Formula & Space group & System & Theory & Remark & Substitution energy [eV] \\
\hline
ScAlO$_3$ perovskite & Pnma & Pb at the Sc position, substitution level 1/8 & LDA & doubtful: it includes the strain energy of another functional's geometry & 8.03 \\
NiAs-type TiSe & - & Ag at the Ti position, substitution level 1/18 & r²SCAN & - & 2.27 \\